First-principles data

Formula & Symmetry & System & Theory & Remark & Result \\
\hline
β-Si3N4(0001) with NH2 and NH coverages of 6.0 and 6.0 nm⁻² & - & band of the N-H stretch of weakly hydrogen-bonded NH bonded to two Si (one mode per cell) at the reacting site after the step Ru(chd)(CO)3 → Ru(chd)(CO)2* + CO (chd = 1,3-cyclohexadiene), 1.5 nm² cell & DFT (PBEsol) & the product may have lower forms & mean length of the stretching bonds 1.030 Å \\
an N vacancy near the interface of HfO2 on GaN(0001) & - & 0.9 Å into the GaN from interface 2, the N face, (000-1), of GaN against HfO2, at a site bonded to 3 Ga + 1 Hf & r2SCAN meta-GGA & one site in one model; the same calculation in HSE06 missed its lab check & effective correlation energy U (charge 0) -0.10 eV; effective correlation energy U (charge -1) 1.02 eV; effective correlation energy U (charge -2) -0.30 eV \\
bare Co(0001) & - & Ta atom (in Cl4Ta; bonded to 4 Cl, and to 2 Co of the surface) of the adsorbed product of the step TaCl5 → TaCl4* + Cl*, coverage 1.19 per nm² & RPBE ΔSCF on r2SCAN+rVV10 geometries & not checked against measurements; the product may have lower forms; about the mean of a spin-split line; less sure for a transition metal in a compound & core-level Ta 4f7/2 binding-energy shift (relative to Ta bonded to 5 Cl in gaseous TaCl5, after adding the adsorbate-free surface's work function) -4.63 eV \\
first transition state in aqueous cleavage of the Si-N bond of Si(NH2)2(OH)-NH2 (cluster model of silicon nitride) by HF with HCl & - & 3 further explicit waters, etchant at 1 mol/L, its parts already together, associative path; at this point: Si-O forms & ωB97M-V/SMD//B3LYP-D4 & - & Si-N Wiberg bond order (bond to the leaving group) 0.57; intrinsic atomic orbital charge on the central Si 1.85 e; intrinsic atomic orbital charge on the leaving N -0.80 e; Si-O Wiberg bond order (forming bond) 0.06 \\
Ru & Fm-3m, no. 225 & under a constant hydrostatic tension of 2 GPa, in tension along [100], other stresses relaxed, stress and strain counted from the hydrostatic state & r2SCAN meta-GGA & past the first instability in r2SCAN & transverse strain (perpendicular to the load and to [010], at 22.5% tensile strain) -4.9 %; transverse strain (perpendicular to the load and to [010], at 25% tensile strain) -5.3 %; transverse strain (perpendicular to the load and to [010], at 27.5% tensile strain) -5.8 %; transverse strain (perpendicular to the load and to [010], at 30% tensile strain) -6.2 % \\
gallium nitride GaN & - & (B_Ga + Sn_Ga) complex, charge +1, C1 symmetry, local vibrational mode: the 2nd highest of 7 & RPBE at r2SCAN's lattice & may lie within the host's longitudinal optical band & harmonic wavenumber 756 cm-1 \\
O-doped 2H-WSe2 (P63/mmc, 6.25% of Se sites substituted, 2.0×10²¹ cm⁻³) & - & bulk layered crystal, periodic array of neutral dopants, at the undoped r2SCAN+rVV10 lattice, no spin-orbit coupling & LAK on r2SCAN+rVV10 geometries & not checked against measurements & shift of the valence band edge on doping (aligned at the host's cores) 0.171 eV; spectral weight kept by the valence band edge 85 %; share of the valence band edge on O 7.5 %; shift of the conduction band edge on doping (aligned at the host's cores) 0.128 eV; spectral weight kept by the conduction band edge 84 %; share of the conduction band edge on O 1.1 % \\
gallium phosphide GaP & - & (Cd_Ga + Mg_Ga) complex, charge -1, spin 1/2, about Cs symmetry, nucleus: P with 4 Ga at 2.36 to 2.37 Å, 7.72 Å from the atom with the most spin & PBEsol on HSE06 geometries & the isotropic part lacks core polarization; in a test radical the isotropic part was over 25% off the all-electron value & isotropic ³¹P hyperfine coupling a 14.7 MHz; axial ³¹P hyperfine coupling b (A∥ = a + 2b) 12.6 MHz \\
bixbyite In2O3 & Ia-3 & Zr on In's site next to interstitial F, charge +1, spin 1/2, on the In site with 6 O at a mean 2.19 Å, about C1 symmetry, nucleus: F with 1 Zr at 2.09 Å, 1 In at 2.17 Å and 1 O at 2.23 Å, part of the defect, 2.23 Å from the atom with the most spin & PBEsol on HSE06 geometries & a lower, rearranged state exists; in a test radical the isotropic part was over 25% off the all-electron value & isotropic ¹⁹F hyperfine coupling a 68.4 MHz; axial ¹⁹F hyperfine coupling b (A∥ = a + 2b) 168 MHz \\
shorted Hf0.5Zr0.5O2-based FeCAP (Pca21 phase, (111) orientation) with Ir(111) electrodes & - & 6 cation planes thick, ordered alloy, fcc Ir strained to fit the film, abrupt single-domain model, polarization counted from cubic fluorite, with 1/2 O added for each outermost cation at its top interface, polarized toward the top interface, at the interface that the polarization points away from & r2SCAN+rVV10 & not checked against measurements & areal density of contacts from the film's Zr to the electrode's Ir 13.3 per nm²; shortest length of contacts from the film's Zr to the electrode's Ir 3.07 Å; mean length of contacts from the film's Zr to the electrode's Ir 3.41 Å \\
amorphous multicomponent oxide with In, Ga and Zn cations in a mole ratio of 2:1:1 & - & In atom (bonded to 5 O; 3.76 Å from the defect) at an O vacancy with one H 2.1 Å away (charge -1; as H on metal; the missing O was bonded to 2 Ga and 1 Zn; the metals nearest to the vacant site are Ga at 1.6 Å, Zn at 1.9 Å, Ga at 1.9 Å, Ga at 2.7 Å and Zn at 3.4 Å) & LAK on r2SCAN geometries & such values missed their lab check, which had only other elements; a learned potential made the glass; it may ionize in a larger cell; metals trap two of the electrons, and in HSE06 such forms are almost never as stable as charge +1 & quadrupole coupling C_Q of ¹¹⁵In 348 MHz \\
α-cristobalite SiO2(101) with a single-silanol density of 4.9 nm⁻² & - & band of the bend of OH bonded to Si (the higher in wavenumber of 2 such; one mode per cell) at the reacting site after the step O-SiH2I* + H2O → O-SiH2(OH)* + HI (earlier: SiH2I2 binds at O-H and loses I as HI), 1.6 nm² cell & rev-vdW-DF2 & such values missed their lab check in r2SCAN+rVV10; the product may have lower forms & harmonic wavenumber 1107 cm-1 \\
rutile GeO2 & P4_2/mnm, no. 136 & point defect N_O, net spin 1 μB at charge 0 and 0 μB at charge -1 & HISS & such values missed their lab check & vertical emission energy if radiative (electron capture at charge 0) 0.79 eV; vertical photoionization energy (electron release from charge -1) 3.37 eV; vertical emission energy if radiative (hole capture at charge -1) 1.67 eV; vertical photoionization energy (hole release from charge 0) 4.25 eV \\
C-type Y2O3 & - & point defect Sc_Y, on the Y site with 6 O neighbours at a mean 2.28 Å, net spin 0 μB at charge 0 and 1 μB at charge -1 & DD-r2SCAN & such values missed their lab check & relaxation energy (charge 0, from the geometry of charge -1) 1.42 eV; Huang Rhys factor (charge 0, from the geometry of charge -1) 37; effective phonon energy (charge 0, along the 0/-1 configuration coordinate) 34 meV; effective phonon energy (charge -1, along the 0/-1 configuration coordinate) 34 meV \\
bare (001) surface of the monoclinic polymorph of ZrO2 & - & ordered monolayer of the phosphonic acid C4H11O3P (R-PO(OH)2 → RPO3H* + H*, R = butyl, H* on a surface anion), 3.73 molecules per nm², 1 per cell & rev-vdW-DF2 & this kind of calculation missed its lab check & monolayer thickness (from the uncoated surface's top atom to the molecules', not counting H) 5.7 Å \\
amorphous multicomponent oxide with In, Ga and Zn cations in a mole ratio of 1:3:6 & - & Zn atom (bonded to 4 O; 3.40 Å from the defect) at an O vacancy with one H 2.4 Å away (charge -1; as H on metal; the missing O was bonded to 2 In, 1 Ga and 1 Zn; the metals nearest to the vacant site are In at 1.7 Å, Ga at 1.9 Å, Zn at 2.3 Å, In at 2.6 Å and Zn at 3.4 Å) & r2SCAN meta-GGA & such values missed their lab check; a learned potential made the glass; it may ionize in a larger cell; metals trap two of the electrons, and in HSE06 such forms are almost never as stable as charge +1 & quadrupole coupling C_Q of ⁶⁷Zn 23.4 MHz; field-gradient asymmetry η 0.35 \\
non-polar orthorhombic (Pbcn) HfO2 with Ti on 12.5% of the cation sites & - & clamped to the polar phase's (001) plane at -2% biaxial strain, in its own lowest orientation, one quasi-random Hf28Ti4O64 cell & HSE06 on r2SCAN+rVV10 geometries & not checked against measurements & highest filled level relative to the polar Pca21 film's (aligned at the anions) -0.44 eV; lowest empty level relative to the polar Pca21 film's (aligned at the anions) 0.01 eV \\
hafnium zirconium oxide HfZrO4 & Pc, no. 7 & (Sc_Hf + Y_Hf) complex, polar orthorhombic phase, Hf and Zr in alternate (001) planes, charge -1, spin 1/2, about C1 symmetry, nucleus: O with 1 Hf at 2.08 Å, 1 Sc at 2.19 Å, 1 Zr at 2.22 Å and 1 O at 2.33 Å, 2.33 Å from the atom with the most spin & HSE06 hybrid DFT & this charge is never the stable one & principal ¹⁷O hyperfine value (smallest in size) 7.35 MHz; principal ¹⁷O hyperfine value (middle in size) 8.73 MHz; principal ¹⁷O hyperfine value (largest in size) -186 MHz; core-polarization part of the isotropic ¹⁷O hyperfine coupling 55.7 MHz \\
an extra Sn atom in amorphous ZrO2 & - & charge +3, Fermi level at mid-gap, mean over cells' lowest sites & r2SCAN meta-GGA & not checked against measurements; a learned potential made the glass & solution energy (against bulk Sn) 0.34 eV; solution energy (against a free Sn atom) -2.79 eV \\
the reaction CH3NH2* → CH2NH2* + H* on Al/Cu-terminated η2-CuAl(001) (axes b < c < a) & - & - & harmonic transition-state theory on rev-vdW-DF2 & this method missed its lab check on barriers & log10 of the forward rate constant in s⁻¹ (200 °C) -2.1; log10 of the forward rate constant in s⁻¹ (300 °C) 0.3; log10 of the forward rate constant in s⁻¹ (400 °C) 2.1; log10 of the backward rate constant in s⁻¹ (300 °C, per site at unit coverages) -0.5; log10 of the reaction probability per collision from the gas (300 °C) -5.0 \\
reaction Ti(N(CH3)2)2Cl2* → Ti(N(CH3)2)Cl2* + N(CH3)2* on Si-terminated C54-TiSi2(111) precovered with 3.7 N(CH3)2 per nm² & - & 1.36 nm² cell & harmonic transition-state theory on RPBE//rev-vdW-DF2 & the barrier may be too high, as the path starts above the reactants' lowest state; the layer rearranges into a higher form than its reference, and a lower one may exist; may be too fast, as any rise to the separated fragments isn't counted; the reactant is unbound in this method, so this means little & log10 of the forward rate constant in s⁻¹ (200 °C) -42.5; log10 of the forward rate constant in s⁻¹ (300 °C) -33.5; log10 of the forward rate constant in s⁻¹ (400 °C) -27.2 \\
vapor-phase conversion of SiH2(CH3)2 and BH3 into SiH3CH3 and BH2CH3 by exchange of ligands & - & - & transition-state theory with Eckart tunneling on PW6B95-D3(BJ)//ωB97X-D3(BJ) & not checked against measurements & log10 of the rate constant in cm³ molecule⁻¹ s⁻¹ (100 °C, high-pressure limit) -19.6; log10 of the rate constant in cm³ molecule⁻¹ s⁻¹ (200 °C, high-pressure limit) -18.3; log10 of the rate constant in cm³ molecule⁻¹ s⁻¹ (300 °C, high-pressure limit) -17.4; log10 of the rate constant in cm³ molecule⁻¹ s⁻¹ (400 °C, high-pressure limit) -16.8 \\
carbon on the gallium site near the Al2O3/GaN(0001) interface & - & 1.3 Å into the GaN from interface 1, the Ga face, (0001), of GaN against Al2O3 & TASK & one site in one model; includes a wider rearrangement of the stack; the same calculation in HSE06 missed its lab check & transition level above valence band of GaN (0/-3) 2.88 eV \\
a-InGaO (In:Ga = 1:2) & - & O atom (neighbours Ga at 1.87 Å (which has 4 O), In at 2.08 Å (5 O), In at 2.11 Å (5 O)), defect-free, quenched sample 8 & r2SCAN meta-GGA & not checked against measurements; a learned potential made the glass & initial-state O 1s binding-energy shift (relative to its element's mean in the defect-free film) -0.04 eV \\
α-Al2O3 & R-3c & Cl on O's site next to Y on Al's site, charge +1, atom: Cl with 3 Al at 2.14 to 2.24 Å, 1 Y at 2.54 Å and 6 O at 2.69 to 2.76 Å, part of the defect & PBEsol ΔSCF on r2SCAN geometries & such values missed their lab check, which had only other elements & core-level Cl 2p binding-energy shift (relative to Cl on O's site at charge +1) -0.26 eV \\
magnesium oxide MgO & - & (N_O + Na_Mg) complex, in its lowest form at each charge & HSE06 hybrid DFT & the supercell may bias an open shell's anisotropy; not checked against measurements & lowest principal value of the elastic dipole (positive if it expands the crystal) (charge 0) 5.5 eV; middle principal value of the elastic dipole (positive if it expands the crystal) (charge 0) 8.1 eV; highest principal value of the elastic dipole (positive if it expands the crystal) (charge 0) 12.3 eV \\
adsorbed SiH2Cl2 → adsorbed SiHCl2 + adsorbed H on Co/Si-terminated CoSi(100) bearing 1.3 iPr-amd ligands per nm² & - & 1.56 nm² cell, iPr-amd: N,N'-diisopropylacetamidinate & harmonic transition-state theory on optB88-vdW//rev-vdW-DF2 & the same calculation in rev-vdW-DF2 missed its lab check on clean surfaces' barriers; it may split as it lands & log10 of the forward rate constant in s⁻¹ (200 °C) 10.8; log10 of the forward rate constant in s⁻¹ (300 °C) 11.3; log10 of the forward rate constant in s⁻¹ (400 °C) 11.6 \\
Pd(111) + 7.6 O/nm² (adsorbed on the bare surface) & - & reaction O(g) → O(surface), 0.79 nm² cell & RPBE//r2SCAN+rVV10 & r2SCAN+rVV10 missed its lab check; a rebuilt layer, which a real surface needn't reach; its electronic state is in doubt; r2SCAN+rVV10's magnetism here may be an artefact & mean reaction energy (from zero up to this coverage) -3.43 eV \\
the reaction RuCl2(CO)3* → RuCl2(CO)2* + CO* on Al-terminated RuAl(100) precovered with 5.6 CH3 per nm² & - & 1.07 nm² cell & r2SCAN+rVV10//rev-vdW-DF2 & the same calculation in rev-vdW-DF2 missed its lab check on clean surfaces' barriers; the layer rearranges into a higher form than its reference, and a lower one may exist; any barrier to entering the layer is left out & energy of the transition state relative to the gas-phase reactant -1.89 eV \\
defect complex of Fe_Ga and H near the interface of amorphous SiO2 on amorphous InGaZnO4 & - & 2.6 Å into the amorphous InGaZnO4 from interface 1 & HSE06 hybrid DFT & one site in one model; not checked against measurements & binding energy (positive if bound) relative to interstitial H 6.0 Å into the amorphous InGaZnO4 (Fermi level at mid-gap of amorphous InGaZnO4) 0.07 eV; binding energy (positive if bound) relative to interstitial H 6.0 Å into the amorphous InGaZnO4 (Fermi level at the CBM of amorphous InGaZnO4) 0.07 eV \\
reaction Si2H6* + F* → SiH3SiH2* + HF* on Ru/Si-terminated CsCl-type RuSi(110) precovered with 12.3 F per nm² & - & 0.97 nm² cell & harmonic transition-state theory on rev-vdW-DF2 & this method missed its lab check on clean surfaces' barriers; the surface itself rearranges; the layer rearranges into a lower form than its reference; a pose with a barely broken bond is lower; an adsorbate has partly split; an adsorbed state may be short-lived; the layer has a lower arrangement that the search missed; may include a further rebuilding of the surface; only an estimate, as no saddle converged & log10 of the backward rate constant in s⁻¹ (300 °C, per site at unit coverages) 3.3 \\
gaseous SnEtCl2 & - & name: dichloro(ethyl)tin & G0W0@ωB97X-D3(BJ)//ωB97X-D3(BJ) & not checked against measurements & binding energy of occupied level 7 (counted from the highest, with levels of like energy grouped) 12.8 eV; binding energy of occupied level 8 (counted from the highest, with levels of like energy grouped) 13.4 eV; binding energy of occupied level 9 (counted from the highest, with levels of like energy grouped) 13.9 eV; binding energy of occupied level 10 (counted from the highest, with levels of like energy grouped) 14.6 eV; binding energy of occupied level 11 (counted from the highest, with levels of like energy grouped) 15.0 eV; binding energy of occupied level 12 (counted from the highest, with levels of like energy grouped) 16.0 eV \\